Q: What does r2SCAN+U give for Na2NiV2O4F6·2H2O (P21/c)?
A: The heat of formation is -2.2 eV/atom.

Task: estimate the r2SCAN result for Ca5C2Se (Cm).
Answer: heat of formation -0.6 eV/atom